First-principles data

ωB97M-V//r2SCAN+rVV10 run on ZnF2(101) slab, reaction Zn* + 2 F* + 2 HCl(g) → Zn vacancy + ZnCl2(g) + 2 HF(g) at a top Zn atom (originally bonded to 5 F), 1.32 nm² surface cell (remark: r2SCAN+rVV10 missed its lab check on which materials etch) finished: overall reaction energy per atom removed = 2.25 eV
r2SCAN-D4/SMD//B3LYP-D4 run on the aqueous cleavage of the Mo-O bond of MoO2(OH)-OMoO2OH (a cluster model of MoO3) by F⁻, 2 further explicit waters, etchant at 1 mol/L, a path on which the metal first binds the new group (remark: this method missed its lab check; the change with temperature is unreliable; the metal has fewer neighbors than in many solids, so may react far more easily than its film; the metal may hold too few waters; ωB97M-V's barriers on metals are below measured ones; forms with a further bridge, which can be much lower, were left out) finished: log10 of the Eyring rate per bond in s⁻¹ (80 °C, 1 mol/L of etchant) = 8.2
TASK run on interstitial O near the interface of amorphous Al2O3 on amorphous InGaZn4O7, 5.7 Å into the amorphous InGaZn4O7 from interface 1, bonded to 1 Ga + 2 Zn at charge +1, bonded to 3 Ga at charge -2 (remark: one site in one model; shallow levels aren't counted; includes a wider rearrangement of the stack; the defect moves or rebonds away from this site; its depth differs with its charge) finished: stable charge with the Fermi level at the VBM of amorphous InGaZn4O7 = 1 e, stable charge with the Fermi level at the CBM of amorphous InGaZn4O7 = -2 e
RPBE//r2SCAN+rVV10 run on fluorinated anatase TiO2(101), with 10.3 F per nm², reaction Ti* + 4 F* + HCOOH(g) → Ti vacancy + TiF3(HCOO)(g) + HF(g) at a top Ti atom (originally bonded to 4 O and 2 F), 1.16 nm² surface cell (remark: r2SCAN+rVV10 missed its lab check on which materials etch) finished: overall reaction energy per atom removed = 1.80 eV
HSE06-D3(BJ)//r2SCAN+rVV10 run on hydrogen-passivated Si0.5Ge0.5(100)-2×1 surface with a single H bonded to every dimer atom, etch step (*Ge)GeH3 → *GeH + GeH2(g) (GeH2 leaving; once the site has reacted with 2 H2), 1.22 nm² surface cell (remark: its k-points omit Γ, so the gap may be too wide; one random arrangement of the alloy) finished: calculated gap of the thin slab with its surface states (before the step) = 2.19 eV, highest occupied level of the slab (before the step, relative to vacuum) = -5.31 eV, lowest unoccupied level of the slab (before the step, relative to vacuum) = -3.12 eV
optB86b-vdW run on multilayer MoS2 with 4 layers ordered AbA, BcB, AbA, BaB from the bottom up, sites labeled bottom to top, uppercase for anions and lowercase for cations (remark: not checked against measurements; this method probably binds layers somewhat too strongly) finished: interlayer binding energy (per interface) = 25.26 meV/Å²
DFT-r2SCAN run on Ga-Zn-O in the amorphous phase (Ga:Zn at. ratio 1:5), O atom (bonded to 1 Ga and 3 Zn; 3.11 Å from the defect) at an O vacancy (charge +2; the missing O was bonded to 1 Ga and 3 Zn; nearest metals Zn at 2.3 Å, Zn at 2.4 Å, Zn at 2.5 Å, Ga at 3.1 Å and Zn at 3.4 Å) (remark: not checked against measurements; a learned potential made the glass; includes a lasting rearrangement of the glass; without the cell's charged background, about 0.2 eV higher per unit of positive charge; with the core hole its sign may differ) finished: initial-state O 1s binding-energy shift (relative to its element's mean in the defect-free film) = 0.43 eV, initial-state O 1s binding-energy shift (relative to the same atom without the defect) = -0.21 eV
RPBE//r2SCAN+rVV10 run on OH/H-terminated Ge(100)-(2×1), one of each per dimer, with all OH groups on the same side of the dimer row, reaction O-H* + Ti(NMe2)4 → O-Ti(NMe2)3* + HNMe2 (first ligand exchange), 1.28 nm² surface cell (remark: not checked against measurements) finished: adsorption energy before reaction (negative if bound) = 0.45 eV, reaction energy (from the separated reactants to the separated products) = -0.61 eV, reaction energy (from the separated reactants to the adsorbed products, before desorption) = 0.31 eV, desorption energy of the gaseous product = -0.92 eV
DFT-r2SCAN run on a-In–Ga–Zn–O with cation ratio In:Ga:Zn = 2:1:3, In atom (bonded to 4 O and 1 H; to 5 O without the defect; 1.84 Å from the defect) at an O vacancy holding one H (charge +1; as H on metal; the missing O was bonded to 2 In and 2 Zn; nearest metals Zn at 1.8 Å, In at 2.0 Å, In at 2.5 Å, Zn at 2.7 Å and In at 3.5 Å) (remark: such values missed their lab check, which had only other elements; a learned potential made the glass) finished: quadrupole coupling C_Q of ¹¹⁵In = 172 MHz, field-gradient asymmetry η = 0.59
DFT-HSE06 run on H_i in the interfacial region of HfSiO4 on Si(001), 0.1 Å into the Si from interface 2, the lower (001) face of Si against HfSiO4, bonded to 1 O at charge +1, bonded to 1 Si at charge -1 (remark: one site in one model; a metastable level; its rebonding leaves an atom further out short of a bond; this method missed its lab check; includes rebonding) finished: mass-weighted displacement ΔQ between the charge states (+1/0) = 7.5 amu^½ Å
HSE06-D3(BJ)//r2SCAN+rVV10 run on hydroxylated monoclinic HfO2(-111), with 2.3 terminal OH and 2.3 bridging OH per nm², reaction O-H* + ZnMe2 → O-ZnMe* + CH4 (first ligand exchange), 1.31 nm² cell (remark: not checked against measurements; includes a rearrangement of the surface; the reference surface relaxed to a lower form) finished: adsorption energy before reaction (negative if bound) = -1.45 eV
r2SCAN+rVV10 run on fluorinated (-111) facet of m-HfO2 carrying 18.3 F per square nanometre, reaction HfBr3* + F* → Hf vacancy + HfFBr3(g) at a top Hf atom (originally bonded to 6 F; already out on the surface, 6.3 Å from its lattice site), rebuilt surface geometry, in-plane cell area 1.31 nm² (remark: not checked against measurements; the surface has many rebuilt forms, and lower ones may exist; the surface is metastable, as it has a lower form) finished: desorption energy of the etch product = 2.60 eV
r2SCAN-D4/SMD//B3LYP-D4 run on aqueous Si-N bond scission in Si(NHSiH3)(NH2)2-NHSiH3 (a cluster representing silicon nitride) by H3PO4 in the presence of H3O⁺, explicit solvation by 3 extra waters, 1 molar etchant in preassociated form, associative channel (remark: this method missed its lab check; probably overstates the barrier, as another protonated group would leave first; ωB97M-V's Si-N barriers are far below those from measured etch rates) finished: Gibbs energy barrier at 25 °C (largest rise from the reactants or any minimum reached first) = 41.6 kJ/mol, log10 of the Eyring rate per bond in s⁻¹ (25 °C, 1 mol/L of preassociated etchant) = 5.5
ωB97X-D3(BJ) run on transition state of the gas-phase protolysis TiCpCl3 + HI → TiCl3I + CpH, singlet-state reaction finished: H-C distance (forming bond) = 1.27 Å, H-C Mayer bond order (forming bond) = 0.51
DD-PBE0 on HSE06 geometries run on monoclinic zirconium oxide, Ru_Zr, charge -3, spin 1/2, about C1 symmetry, nucleus: O with 2 Zr at 1.92 to 2.00 Å, 2.89 Å from the atom with the most spin (remark: this charge is never the stable one) finished: isotropic ¹⁷O hyperfine coupling a = -1.95 MHz, axial ¹⁷O hyperfine coupling b (A∥ = a + 2b) = -0.63 MHz, net spin on the atom (in its Voronoi cell) = 0.004 electrons
RPBE//rev-vdW-DF2 run on Ru(CO)2 on RuAl(100) with Al termination and an O precoverage of 16.7 per nm², surface cell area 1.07 nm² (remark: the same calculation in rev-vdW-DF2 missed its lab check on clean surfaces; the surface itself rearranges; the layer rearranges into a lower form than its reference; the layer has a lower arrangement that the search missed) finished: formation energy (against Ru(s), CH4(g), H2O(g) and H2(g)) = 4.28 eV
r2SCAN on HSE06 geometries run on wurtzite gallium(III) nitride (space group P63mc, #186), Cr_Ga, charge -1, spin 2, about C3v symmetry, nucleus: Cr with 4 N at 2.02 to 2.10 Å, part of the defect and with the most spin (remark: transition-metal guests' couplings missed their lab check; the orbital term is left out, and may be large; in a test radical the isotropic part was over 25% off the all-electron value) finished: isotropic ⁵³Cr hyperfine coupling a = 16.1 MHz, axial ⁵³Cr hyperfine coupling b (A∥ = a + 2b) = 6.34 MHz
DFT-HSE06 run on a Ga dangling bond (backed by three N) with Ge in place of the Ga near the interface of SiO2 on the polar faces of GaN, 0.6 Å into the GaN from interface 1, the Ga face, (0001), of GaN against SiO2 (remark: one site in one model) finished: net spin moment (charge state -1) = 1 μB, length of the Ge atom's shortest bond, to N (charge state -1) = 2.007 Å, intrinsic atomic orbital (IAO) charge of the Ge atom (charge state -1) = 0.64 e, largest Hirshfeld spin of one atom, on Ga (charge state -1) = 0.51 μB
transition-state theory with Eckart tunneling on CCSD(T)//ωB97X-D3(BJ) run on gas-phase ligand exchange between AlH(C2H5)2 and SiH4 to form AlH2(C2H5) and SiH3CH2CH3 (remark: not checked against measurements) finished: log10 of the rate constant in cm³ molecule⁻¹ s⁻¹ (100 °C, high-pressure limit) = -27.6, log10 of the rate constant in cm³ molecule⁻¹ s⁻¹ (200 °C, high-pressure limit) = -24.8, log10 of the rate constant in cm³ molecule⁻¹ s⁻¹ (300 °C, high-pressure limit) = -22.9, log10 of the rate constant in cm³ molecule⁻¹ s⁻¹ (400 °C, high-pressure limit) = -21.5
r2SCAN+rVV10 run on amorphous SiO2 with 4.1 OH/nm², band of the bend of OH bonded to Si (mixed with the Si-O stretch of OH bonded to Si; motion of the slab's own bonds; the lower in wavenumber of 2 such; 5 modes per cell) at the reacting site before the step O-H* + HfCl4 → O-HfCl3* + HCl, cell area 1.5 nm² (remark: one small patch, and a learned potential made the glass) finished: share of the named motion in the band = 53 %
HISS run on V_O+NH near the interface of amorphous HfO2 on amorphous In2O3, 1.3 angstroms inside the In2O3 (amorphous) from interface 1 (remark: one site in one model; one charge is only metastable; the glass itself may hold the carrier; the passivant doesn't stay bonded at the defect; the defect moves or rebonds away from this site; a nearby site is lower; a lower state of another sort isn't counted; includes a wider rearrangement of the stack; an unsure charge correction; its depth differs with its charge; the same calculation in HSE06 missed its lab check) finished: transition level above valence band of amorphous In2O3 (+5/+4) = 3.28 eV
DFT-r2SCAN run on a regular O atom near the interface of Al2O3 on cation-terminated In0.5Ga0.5As(001), 0.8 Å into the amorphous Al2O3 from interface 2, the lower cation-terminated (001) face of In0.5Ga0.5As against Al2O3, total charge +1, reaction: H in a bond of the channel → H on the interface's O (remark: one path at one site in one model; the bonds that change differ from those named; the products have a lower arrangement; not checked against measurements) finished: reverse barrier = 0.86 eV, reaction energy (final less initial state) = 0.05 eV
LAK on r2SCAN geometries run on In-Ga-O in the amorphous phase (In:Ga at. ratio 3:1), In atom (bonded to 6 O; 3.60 Å from the defect) at an O vacancy holding one H (charge +1; as H on metal; the missing O was bonded to 3 In and 1 Ga; nearest metals In at 2.1 Å, In at 2.1 Å, Ga at 2.4 Å, In at 2.6 Å and In at 3.6 Å) (remark: such values missed their lab check, which had only other elements; a learned potential made the glass) finished: quadrupole coupling C_Q of ¹¹⁵In = 213 MHz
r2SCAN+rVV10 run on an antiparallel bilayer of CdI2-type ZnBr2 on PtSe2 with its upper layer shifted 5/6 of the cell's long diagonal from AbC CbA stacking, sites lettered from the bottom, anions in capitals, strained to a common lattice, AbC AcB is at 1/3 (remark: not checked against measurements) finished: energy relative to AbC AcB stacking = 35.45 meV per unit cell, interlayer spacing between the facing atomic planes = 3.589 Å, electrostatic potential step (vacuum above minus below) = 112.3 mV
HSE06 on r2SCAN geometries run on silicon carbide (space group F-43m, #216), Mo_Si at the Si core of the 90° Shockley partial dislocation, Burgers vector 1/6⟨112⟩, line along ⟨110⟩, glide plane (111), core structure: glide set, with the double-period reconstruction, one defect per 12.3 Å of line (remark: the same calculation in r2SCAN missed its lab check in Si) finished: binding energy to the dislocation (positive if they attract, Fermi level 0.64 eV above the valence band) = 0.96 eV, binding energy to the dislocation (positive if they attract, Fermi level 2.23 eV above the valence band) = 1.07 eV
DD-PBE0 on HSE06 geometries run on c-indium sesquioxide, Hf_In-Mg_In pair, charge +1, spin 1/2, on the In site with 6 O at a mean 2.18 Å and the In site with 6 O at a mean 2.19 Å, about C1 symmetry, nucleus: In with 6 O at 2.13 to 2.19 Å, 2.19 Å from the atom with the most spin finished: quadrupole coupling eQVzz/h of ¹¹⁵In = -92.2 MHz, net spin on the atom (in its Voronoi cell) = -0.009 electrons
DFT-HSE06 run on beta-Ga2O3 (space group C2/m), Al on Ga's site next to Ti on Ga's site, charge 0, spin 1/2, on the Ga site with 6 O at a mean 2.00 Å and the Ga site with 6 O at a mean 2.00 Å, about C1 symmetry, nucleus: O with 2 Ga at 1.82 to 1.93 Å and 1 Ti at 2.01 Å, 2.01 Å from the atom with the most spin finished: principal ¹⁷O hyperfine value (smallest in size) = 0.89 MHz, principal ¹⁷O hyperfine value (middle in size) = 6.65 MHz, principal ¹⁷O hyperfine value (largest in size) = 8.16 MHz, core-polarization part of the isotropic ¹⁷O hyperfine coupling = -0.26 MHz
r2SCAN on r2SCAN+rVV10 geometries run on bare Cu(100), Cl atom (bonded to Mo) of intact adsorbed MoO2Cl2, coverage 0.99 per nm² (remark: at best metastable, as a reacted form is lower; a charge-transfer final state, so the main line may lie higher) finished: Bader charge of Cl (with the core hole, counting its charge) = 0.03 e, adsorbate's gain of Bader electrons with the core hole (which overstates the charge transfer) = 0.78
transition-state theory on r2SCAN+rVV10 run on hydrogenated amorphous silicon carbonitride (SiCN:H) with 21% H (modelled as Si46N32C26H28), reaction Si-N + H2 → Si-H + H-N of one molecule with one Si-N bond, at one 1.87 Å bond picked for a low transition state, with the attacked Si bonded to 3 N and 1 C, and the leaving N to 3 Si at angles of 108° and 133° to the bond (remark: not checked against measurements; the glass is a bond-switching model; this glass's gap and easiest reactions may be those of defects; may be several orders of magnitude too high; no tunnelling or back reaction) finished: log10 of the rate constant in s⁻¹ (once the molecule is beside the bond, 25 °C) = 10.3, log10 of the rate per bond in s⁻¹ (in equilibrium with the gas at 1 bar, 25 °C) = -15.0
rev-vdW-DF2 run on SiH3N(CH3)2 adsorbed on Ru/Si-terminated CsCl-type RuSi(110) precovered with 2.1 tmm per nm², 0.97 nm² cell, tmm: trimethylenemethane (remark: an adsorbed state may be short-lived; it may split as it lands) finished: net Bader charge on the adsorbate = 0.04 e, work function change on adsorption = -0.41 eV, highest harmonic wavenumber of the adsorbate = 2988 cm-1
HSE06-D3(BJ)//r2SCAN+rVV10 run on Si(100)-2×1 with the dangling bond of every dimer atom saturated by one F, etch step (*Si)2(*SiF)SiF + F2(g) → (*Si)(*SiF)SiF2 + *SiF (F2 breaking the Si-Si back bond; biaxially strained by -2%), 1.14 nm² surface cell (remark: its k-points omit Γ, so the gap may be too wide) finished: calculated gap of the thin slab with its surface states (before the step) = 1.87 eV, highest occupied level of the slab (before the step, relative to vacuum) = -6.96 eV, lowest unoccupied level of the slab (before the step, relative to vacuum) = -5.09 eV, calculated gap of the thin slab with its surface states (after the step, with any gaseous product gone) = 1.90 eV, highest occupied level of the slab (after the step, with any gaseous product gone, relative to vacuum) = -7.11 eV, lowest unoccupied level of the slab (after the step, with any gaseous product gone, relative to vacuum) = -5.21 eV
harmonic transition-state theory on r2SCAN+rVV10//rev-vdW-DF2 run on the reaction Ru(CH2CHCHCH2)(PhEt)* + O* → Ru(PhEt)* + CH2CHCHCH2O* on Ru(10-11), PhEt: ethylbenzene (remark: the same calculation in rev-vdW-DF2 missed its lab check on barriers; the barrier may be far too high, as the path may not begin at the reactant's lowest pose; an earlier saddle may be higher) finished: log10 of the backward rate constant in s⁻¹ (300 °C, per site at unit coverages) = 0.3